DFT results

outward diffusion of P at the Al-terminated γ-TiAl(110) surface, indices of the four-atom cell, 1.5 P atoms/nm², from its most stable site 2.15 to 5 Å deep to that up to 2.15 Å deep
functional: rev-vdW-DF2
remark: not checked against measurements; metastable, as a structure with a displaced host atom lies over 1 eV lower; a whole plane shifted sideways, so it may depend on the slab's size; not the effective barrier, as the route passes a lower minimum that would trap the atom
saddle-point energy relative to the initial site, ZPE not included: 1.46 eV

OSG (SiCOH) with one methyl group per Si atom (modeled as Si$_{22}$C$_{22}$O$_{33}$H$_{66}$), reaction Si-O + CH3OH → Si-OCH3 + H-O of one molecule with one Si-O bond, site selected as typical, Si–O distance 1.62 Å, first shell of 3 O and 1 C for the attacked Si and 2 Si for the leaving O, Si–O–Si = 132°
functional: PBE0-D3(BJ) on r2SCAN+rVV10 geometries
remark: barely checked against measurements; the glass is a bond-switching model; probably about 0.2 eV too low, to judge by coupled cluster on molecules
energy of the transition state with respect to the separated reactants (free molecule and glass): 1.61 eV
activation energy relative to the molecule's lowest-energy state next to the bond: 2.10 eV

bare m-HfO$_{2}$($\bar{1}$11) with adsorbed SF$_{4}$, adsorbed without dissociation, 0.76/nm²
functional: r2SCAN+rVV10
remark: not checked against measurements; at best metastable, as a reacted form is lower in r2SCAN+rVV10
adsorption energy E$_{ads}$ (negative = exothermic): -0.99 eV

polar orthorhombic HfO$_{2}$ (space group 29) with cation-site Sr at 6.25% and compensating O vacancies on 3.12% of the O sublattice, in-plane cell vectors of the polar phase's (111) plane scaled by +2% biaxial strain, own orientation of lowest energy, one special quasi-random Hf$_{30}$Sr$_{2}$O$_{62}$ cell
functional: DFT-LDA
remark: not checked against measurements; the best-oriented polar phase is strongly distorted
shortest lattice parameter of the pseudocubic cell: 5.025 angstrom
intermediate pseudo-cubic cell parameter: 5.090 angstrom
length of the longest pseudocubic cell edge: 5.196 angstrom

W at the coincidence interface of Cu(111) with C-terminated 3C-SiC(-1-1-1), one solute atom per 0.72 nm², matched at 13:9 surface cells, rotated by 13.9°, SiC strained by -1.4% and -1.4%
functional: GGA-PBEsol
remark: the same calculation in r2SCAN missed its lab check; an idealized interface, with no sites tried inside the SiC; includes a transfer of charge that parted faces wouldn't have
Rice-Wang strengthening energy per solute atom (positive = strengthening, negative = embrittling), solute remaining on the SiC surface: -1.37 eV

bare Cu(111), Al atom (bonded to 9 Cu of the surface) of the adsorbed product of the step AlMe* → Al* + Me* (earlier: AlMe3 monomer dissociates at its bond to Me, then the fragment gives Me to the face), coverage 1.14 per nm²
functional: RPBE ΔSCF on r2SCAN+rVV10 geometries
remark: its lab check passed, but had no case like this; its calibration, in a metal, may not carry over; the product may have lower forms
Al 2p3/2 core-level binding energy relative to E$_{F}$ (calibrated against one experimental peak): 72.45 eV

initially bare rutile GeO2(110), after adsorbing 8.4 HCl per nm², reaction HCl(g) → HCl(surface, split or whole), 1.07 nm² cell
functional: HSE06//r2SCAN+rVV10
remark: not checked against measurements; sensitive to the slab's thickness
coverage-averaged reaction energy, 0 → this coverage: -0.65 eV
average reaction energy from 5.6 per nm² to this coverage: -0.13 eV

an O vacancy near the interface of amorphous Al2O3 on monolayer WSe2, 3.2 Å into the amorphous Al2O3 from interface 1, total charge +1, reaction: H in the O vacancy → the vacancy + H on a nearby anion
functional: r2SCAN+rVV10 + transition-state theory with a kT/h prefactor
remark: one path at one site in one model; an end point may not be fully relaxed; may include a change elsewhere in the stack; a higher saddle may be missing; not checked against measurements
common logarithm of the forward rate coefficient in s⁻¹, with zero-point correction, at 125 °C: -25.3
common logarithm of the forward rate coefficient in s⁻¹, with zero-point correction, at 400 °C: -9.5
log10 of the reverse-reaction rate per second with zero-point vibrational energy correction, 125 °C: 5.9
log10 of the reverse-reaction rate per second with zero-point vibrational energy correction, 400 °C: 9.0

extra Ni atom in borophosphosilicate glass at a 3:2:14 ratio of B to P to Si, electron chemical potential at midgap
functional: HSE06 on r2SCAN geometries
remark: not checked against measurements; the glass is a bond-switching model
ground-state charge state: 1 e

S migration along the fcc Au Σ11 (113)[1$\bar{1}$0] symmetric tilt GB
functional: GGA-PBEsol
remark: the same calculation in r2SCAN missed its lab check
segregation energy relative to the most stable site in bulk Au (negative = favourable): -0.33 eV

amorphous In$_{2}$O$_{3}$, mean spectrum of 8 random O atoms, melt-quench model no. 7, without defects, 1 eV smearing, energy calibration from the experimental ZnO peak position
functional: r2SCAN with half a core hole
remark: such values missed their lab check; a learned potential made the glass
oxygen K-edge photoabsorption onset (defined by σ reaching 0.25 Mb): 531.32 eV
centre of gravity of the oxygen K-edge X-ray absorption spectrum over 528–548 eV: 538.33 eV
position of the 1st of 2 absorption peaks at the O K edge: 533.5 eV
energy of the 2nd of 2 maxima in the oxygen K-edge X-ray absorption spectrum: 538.1 eV

amorphous In-Ga-Zn oxide (In:Ga:Zn = 4:2:3), Ga atom (neighbours O at 1.82, 1.87 and 1.89 Å; H at 1.58 Å; nearest metal Zn at 3.20 Å; 1.58 Å from the defect) at an O vacancy with one H 3.4 Å away (charge -1; as H on metal; the missing O was bonded to 1 In, 1 Ga and 2 Zn; the metals nearest to the vacant site are In at 1.4 Å, In at 2.1 Å, In at 2.1 Å, Zn at 3.0 Å and Ga at 3.4 Å)
functional: LAK on r2SCAN geometries
remark: such values missed their lab check; a learned potential made the glass; metals trap two of the electrons, and in HSE06 such forms are almost never as stable as charge +1
nuclear quadrupole coupling constant C_Q of ⁷¹Ga: 17.3 MHz
η (EFG): 0.66

Cl-covered Ge(110), reaction SiH4(g) + Cl* → SiH3* + HCl(g) (exchange with a surface group; the two bonds swap partners) at a surface Ge atom, 1.36 nm² cell
functional: RPBE//r2SCAN+rVV10
remark: not checked against measurements; includes the strain of a crowded layer
energy barrier measured from the adsorbed state: 3.19 eV
E$_{TS}$ − E(separated reactants): 3.24 eV
E$_{a}$,overall incl. desorption (largest energy increase from any state to a later one): 3.24 eV

bare (0001)-oriented β-Si$_{3}$N$_{4}$ surface, surface Si atom (bonded to 3 N, and to F of the adsorbate; 0.2 Å below the adsorbate-free surface's top heavy atom; Si-N 1.68 to 1.77 Å, Si-adsorbate F 1.57 Å; one of 3 alike) beside reacted octafluorocyclobutane (split into C4F5 (on N and Si) and 3 × F (on Si)), adsorption density 0.67 nm⁻²
functional: r2SCAN ΔSCF on r2SCAN+rVV10 geometries
remark: its lab check passed, but had no case like this; the surface is metastable, as it has a lower form; other products may be lower
binding energy E$_{b}$ of the silicon 2p3/2 level with respect to the vacuum level of the surface without adsorbates (calibrated to one measured line): 106.89 eV
XPS chemical shift of Si 2p3/2 from the substrate component: 0.08 eV
initial-state term of ΔE$_{B}$(Si 2p3/2) relative to the substrate line: 0.38 eV
core-hole screening contribution to the Si 2p3/2 BE shift relative to the substrate signal: -0.30 eV

a-GaZnO (Ga:Zn = 1:1), O atom (bonded to 1 Ga and 3 Zn; 3.19 Å from the defect) at an O vacancy (charge +2; the missing O was bonded to 2 Ga and 1 Zn; nearest metals Ga at 2.0 Å, Ga at 2.4 Å, Zn at 2.7 Å, Ga at 3.5 Å and Ga at 3.7 Å)
functional: r2SCAN meta-GGA
remark: not checked against measurements; a learned potential made the glass; without the cell's charged background, about 0.2 eV higher per unit of positive charge; with the core hole its sign may differ
initial-state contribution to the O 1s binding energy shift from the average over O atoms in the defect-free film: 0.27 eV
change in the atom's initial-state O 1s binding energy on introducing the defect: -0.27 eV

C1 Zr1 in Fm$\bar{3}$m, cleavage on the (210) plane, separated between two adjacent mixed Zr–C layers, originally 1.05 Å apart
functional: r2SCAN meta-GGA
rigid-body separation energy E$_{sep}$ at a crack opening of 1.4 Å: 4.102 J m-2
rigid-body separation energy E$_{sep}$ at a crack opening of 1.9 Å: 4.996 J m-2
rigid-body separation energy E$_{sep}$ at a crack opening of 2.6 Å: 5.642 J m-2
rigid-body separation energy E$_{sep}$ at a crack opening of 3.6 Å: 5.977 J m-2
energy per unit area to pull the two halves far apart without relaxation: 6.100 J m-2

the reaction CH4* → CH3* + H* on Si-terminated IrSi(011) (axes b < a < c) precovered with 8.9 CH3 per nm², 1.57 nm² cell
functional: r2SCAN+rVV10//rev-vdW-DF2
remark: the same calculation in rev-vdW-DF2 missed its lab check on clean surfaces' barriers; the layer has a lower arrangement that the search missed; counts from the reactant's rearranged layer; the top may be too high, as its layer is in a higher form than the reactant's
E$_{a}$,rev (from separately adsorbed products): 1.61 eV
E$_{TS}$ − E(gas-phase reactant): 1.74 eV
E$_{TS}$(covered) − E$_{TS}$(clean), both relative to the gas phase: 0.99 eV

amorphous In-Ga-Zn oxide (In:Ga:Zn = 1:3:2), Zn atom (bonded to 5 O; 3.05 Å from the defect) at an O vacancy (charge +2; the missing O was bonded to 1 In and 2 Ga; nearest metals In at 2.2 Å, Ga at 2.4 Å, Ga at 2.8 Å, Ga at 2.9 Å and Zn at 3.0 Å)
functional: LAK on r2SCAN geometries
remark: such values missed their lab check; a learned potential made the glass
nuclear quadrupole coupling constant C_Q of ⁶⁷Zn: -18.3 MHz

α-Al2O3 in R-3c, Zn on Al's site next to Zr on Al's site, charge +1, spin 1/2, about C1 symmetry, nucleus: Al with 6 O at 1.85 to 1.96 Å, 1.93 Å from the atom with the most spin
functional: HSE06 hybrid DFT
remark: the isotropic part lacks core polarization
isotropic ²⁷Al HFCC: -14.6 MHz
²⁷Al dipolar hyperfine coupling b (A$_{∥}$ = a$_{iso}$ + 2b): 0.87 MHz

α-cristobalite SiO2(101) with 4.9 single silanols per nm², reaction O-GeH3* + O3 → O-GeH2(OOOH)* (oxidant's insertion; following O-H* + Ge2H6 → O-GeH3* + GeH4; the grafted Ge is bonded to one O of the surface; GeH3 = germyl), 1.63 nm² cell
functional: ωB97M-V//r2SCAN+rVV10
remark: not checked against measurements; one determinant describes ozone poorly
energy barrier measured from the adsorbed state: 0.52 eV
E$_{TS}$ − E(separated reactants): 0.22 eV
E$_{a}$,rev: 3.54 eV
maximum uphill energy along the reaction pathway, from any state to any later one: 0.52 eV

Al7BN8 in Cm, Co on B's site, an ordered alloy
functional: HSE06 hybrid DFT
remark: a charge may not be stable; the carriers may be the host's own; this method missed its lab check
lowest stable charge state q: -2 e

zinc-blende ZnSe in F-43m, vacancy of Se, charge +2
functional: r2SCAN meta-GGA
q$_{Bader}$(Zn) averaged over 4 atoms 3.1 Å from the defect center: 0.77 e
q$_{Bader}$(Se) averaged over 12 atoms 4.0 Å from the defect center: -0.79 e

INT3 of HF$_{2}$⁻ attack on the In-O bond of the InCl$_{2}$(H$_{2}$O)-OIn(OH)$_{2}$(H$_{2}$O) cluster model of In$_{2}$O$_{3}$ in aqueous solution, 3 further explicit waters, etchant at 1 mol/L, a path on which the metal first binds the new group; at this point: with the bond whole and a new group other than water on the metal
functional: B3LYP-D4/C-PCM
In-O bond distance (bond to the leaving group): 2.408 angstrom

the reaction AlBrCl* → AlBr* + Cl* on Al-terminated D023-ZrAl3(110)
functional: r2SCAN+rVV10//rev-vdW-DF2
remark: this method puts whole depositions too far uphill
reaction energy E$_{rxn}$, non-interacting separate adsorbates: 0.04 eV